First-principles data

Within HSE06 hybrid DFT, YCu2F6 (space group #12) is found to have a calculated energy band gap of 0.00 eV. Within r2SCAN meta-GGA, LiAlSeS (space group #9) is found to have an electric field gradient (EFG) Vzz at lithium nuclei of 0.074 ×10²¹ V/m², an electric field gradient asymmetry η at the lithium nucleus of 0.17, an absolute value of the nuclear quadrupole coupling constant of lithium of 0.071 MHz, a highest ν_NQR(Li) of 0.036 MHz, an electric field gradient (EFG) Vzz at aluminum nuclei of 0.30 ×10²¹ V/m² and an electric field gradient asymmetry η at the aluminum nucleus of 0.88. TiNbO4 (space group #8) was studied in r²SCAN+U, where its mean atomic volume equals 11.2 Å³/atom. Sc3MnC4 (space group Immm) was studied in r2SCAN meta-GGA, where its second-order elastic constant C44 equals 132 GPa, its second-order elastic constant C55 equals 122 GPa and its second-order elastic constant C66 equals 131 GPa. Zr3FeIr2Ga2Al (space group #8) was studied in r2SCAN meta-GGA, where its second-order elastic constant C11 equals 279 GPa, its second-order elastic constant C12 equals 115 GPa, its second-order elastic constant C13 equals 108 GPa, its second-order elastic constant C22 equals 216 GPa, its second-order elastic constant C23 equals 110 GPa and its second-order elastic constant C33 equals 282 GPa. Within r2SCAN meta-GGA, B1 GdN is found to have an average Gd Bader charge of 1.84 e and an average N Bader charge of -1.84 e. Within r²SCAN+rVV10, Y6MnTe2 (space group #189) is found to have an electric field gradient (EFG) Vzz at manganese nuclei of 2.60 ×10²¹ V/m², an electric field gradient asymmetry η at the manganese nucleus of 0.00, an absolute value of the nuclear quadrupole coupling constant of manganese of 20.8 MHz, a highest ν_NQR(Mn) of 6.23 MHz, an electric field gradient (EFG) Vzz at tellurium nuclei of -4.18 ×10²¹ V/m² and an electric field gradient asymmetry η at the tellurium nucleus of 0.00. YRu6As4 (space group P-6m2) was studied in r2SCAN meta-GGA, where its CIELAB lightness L* equals 77, its CIELAB a* equals -1, its b* (CIELAB color) equals -1 and its CIELAB chroma C* equals 1. C14H18O4 (space group P21) was studied in r²SCAN+rVV10 shifted to the HSE06 gap, where its refractive index along the b axis at 589 nm equals 1.65, its refractive index at 46° from [001] at a wavelength of 589 nm equals 1.66 and its refractive index at 589 nm for light polarized at 35° to a equals 1.77. Pd4CuZn3 (space group #139) was studied in r2SCAN meta-GGA, where its volume-normalized absorption cross section of a small nanosphere in water (400–700 nm) equals 23 μm²/μm³ and its volume-normalized absorption cross section of a small nanosphere in water (700–1350 nm) equals 5.5 μm²/μm³. PdAu2In4 (space group #166) was studied in r2SCAN meta-GGA, where its calculated band gap with SOC equals 0.00 eV. Ta4W3 (space group #139) was studied in r2SCAN meta-GGA, where its bulk modulus B0 equals 243 GPa. LaPd2Zn9 (space group #141) was studied in r2SCAN meta-GGA, where its worst-axis ρ0λ equals 22.5 ×10⁻¹⁶ Ω m². bustamite-type CaFeSi2O6 was studied in r²SCAN+U, where its separation of the two highest valence bands in the VBM spin channel equals 0.00 eV and its magnitude of the VBM offset between spin channels equals 1.27 eV. TlIO2Cl2 (space group Cmcm) was studied in r²SCAN+rVV10, where its ΔE(VB1–VB2) equals 0.08 eV. AgIn5Te8 (space group #216) was studied in r²SCAN+rVV10, where its Re εr at 633 nm wavelength equals 13 and its ε″(633 nm) equals 5.4.